Simulation summary

Compound & System & Functional & Remark & net GPC (W, 200 °C) [atoms/nm²] \\
\hline
tungsten thermal ALD on the W(110) surface by alternating W(CO)$_6$ and CH$_3$CH(CH$_3$)OH pulses & doses: 10 Pa for 2 s then 100 Pa for 10 s, with 5 s purges & a mean-field microkinetic model on rev-vdW-DF2 (worse than guessing on published processes) & this model missed its lab check; the model has no sink for the precursor's carbon, so any that stays limits growth; no growth of W, with solid WC favoured; that may be false, as this functional puts deposition too far uphill & 0.00 \\